Calculated properties

| crystal | space group | functional | remark | formation enthalpy [eV per atom] |
|---|---|---|---|---|
| orthorhombic ordered LaZn₃Si₀.₅Ge₀.₅ | Amm2 | r2SCAN+SOC | doubtful: it includes the strain energy of another functional's geometry | -0.52 |
| Sr2ZrNbO6 | I4/m | SevenNet-0 (machine-learned potential) | - | -3.00 |
| tetragonal IrBa₂O₄ | P4/mmm | SevenNet-0 (machine-learned potential) | - | -1.91 |
| tetragonal Ga₄Fe₂Sc | I4/mmm | DFT (r2SCAN) | doubtful: it includes the strain energy of another functional's geometry | -0.28 |
| monoclinic ordered Ti₀.₇₅Zr₀.₂₅S₀.₇₅Se₁.₂₅ | Cm | r2SCAN+D3(BJ) | - | -1.46 |
| hexagonal Pb₅Ba | P6/mmm | DFT (LDA) | doubtful: it includes the strain energy of another functional's geometry | -0.28 |
| orthorhombic Y₄Sb₃Se | Pmm2 | BEEF-vdW | - | -1.23 |
| cubic CuPdPtCo | F4̄3m | DFT (LDA) | doubtful: it includes the strain energy of another functional's geometry | 0.07 |
| tetragonal WGeO₄ | P4/mmm | SCAN | doubtful: it includes the strain energy of another functional's geometry | -1.53 |
| cubic GaCdIr₂ | Fm3̄m | DFT-PBEsol | - | -0.04 |
| Ga4AsTe3 | Cmmm | DFT (r2SCAN) | - | -0.18 |
| rhombohedral BiSbTe₃ | R3m | r2SCAN+rVV10 | doubtful: it includes the strain energy of another functional's geometry | -0.20 |
| Y3ScGa4 | Im-3m | hybrid DFT (HSE06) | doubtful: it includes the strain energy of another functional's geometry | -0.63 |
| Hg2PbTe3 | Cmc21 | OFR2 | doubtful: it includes the strain energy of another functional's geometry | -0.15 |
| BaAgGa2 | Cmcm | PET-OMAD-S (machine-learned potential) | - | -0.34 |
| orthorhombic Cu₃Mg | Pmmn | DFT-PBEsol | - | -0.05 |
| triclinic C₆H₂₂Br₄N₂Sn | P1̄ | PBEsol+D3(BJ) | doubtful: it includes the strain energy of another functional's geometry | -0.38 |
| tetragonal In₂Y₆CN | P4/mmm | DFT-PBEsol | - | -0.87 |
| tetragonal Sn₄PdSc₅ | P4/mmm | DFT (r2SCAN) | - | -0.64 |
| monoclinic ordered Y₂Si₂.₅Ge₀.₅ | C2/m | PET-MAD-S 1.6 (machine-learned potential) | - | -0.72 |
| rhombohedral Pd₃NiCo₄ | R3̄m | AM05 | doubtful: it includes the strain energy of another functional's geometry | 0.11 |
| tetragonal Sn₅RuSc | P4/mmm | hybrid DFT (HSE06) | - | -0.18 |
| Li2BeSiTe4 | P1 | hybrid DFT (HSE06) | doubtful: it includes the strain energy of another functional's geometry | -0.50 |
| triclinic Zn₂Pd₃Cu₃Ba₈ | P1 | DFT (r2SCAN) | - | -0.27 |